According to LAK, SrPb3 (space group Pm-3m) (-3% biaxial strain in the (001) plane) (remark: doubtful) has a density of states N(E) averaged over approximately EF ± 0.2 eV of 0.465 states/eV per atom, an average Fermi velocity of 5.136 10⁵ m/s and a strain energy Es of 10.53 meV per atom.
According to DFT (PBEsol), TiB (space group Pnma) has a density of states N(E) averaged over approximately EF ± 0.2 eV of 0.495 states/eV per atom.
At the optB88-vdW level, Ti2CS2 (space group I4/mmm) (+1% biaxial strain in the (001) plane) (remark: doubtful) shows a density of states N(E) averaged over approximately EF ± 0.2 eV of 0.272 states/eV per atom.
According to DFT (PBEsol), LaZn (space group Pm-3m) has a density of states N(E) averaged over approximately EF ± 0.2 eV of 0.997 states/eV per atom, an average Fermi velocity of 4.430 10⁵ m/s, a VRH shear modulus G of 27.27 GPa, an E_VRH of 69.89 GPa, a stiffness matrix element C11 of 73.98 GPa and a stiffness matrix element C12 of 42.97 GPa.
According to optB88-vdW, rock-salt HfN (space group Fm-3m) has a density of states N(E) averaged over approximately EF ± 0.2 eV of 0.300 states/eV per atom and an average Fermi velocity of 11.08 10⁵ m/s.
At the LDA (VWN) level, Mn3Fe3Sn2 (space group P4mm) shows a density of states N(E) averaged over approximately EF ± 0.2 eV of 0.769 states/eV per atom, a spin polarization near the Fermi level of 20.93 % and a maximum atom-resolved spin moment of 2.163 μB.
According to DFT (r2SCAN), Cu3SbSe4 (space group I-42m) has a density of states N(E) averaged over approximately EF ± 0.2 eV of 0.252 states/eV per atom.
At the DFT-LDA level, ScZn5 (space group P6/mmm) (on the lattice of ScNi5) shows a density of states N(E) averaged over approximately EF ± 0.2 eV of 0.341 states/eV per atom.
In the lab, unstrained SrRuO3 (perovskite, Pnma) shows an ordered moment of 1.4 μB (for Ru, neutron diffraction). According to DFT (PBEsol), tetragonal SrRuO3 (space group I4/mcm) (+1.2% uniaxial strain along [100]) has a density of states N(E) averaged over approximately EF ± 0.2 eV of 0.561 states/eV per atom, a spin polarization near the Fermi level of -18.86 %, a maximum atom-resolved spin moment of 1.081 μB, a strain energy Es of 0.936 meV per atom and a uniaxial stress (tension positive) of 2.218 GPa.
At the PBE+D3(BJ) level, TaMoS2Te2 (space group P3m1) shows a density of states N(E) averaged over approximately EF ± 0.2 eV of 0.616 states/eV per atom.
According to DFT (PBEsol), Zr4Ge3Sn (space group P3m1) (+2.4% biaxial strain in the (0001) plane, other dimensions held) has a density of states N(E) averaged over approximately EF ± 0.2 eV of 0.679 states/eV per atom, a strain energy Es of 13.79 meV per atom and an average of the two in-plane principal stresses (tension taken as positive) of 4.271 GPa.
According to DFT (PBE), Sc2Ag5Al (space group R-3m) (on the lattice of La2Ag5Al) has a density of states N(E) averaged over approximately EF ± 0.2 eV of 0.715 states/eV per atom.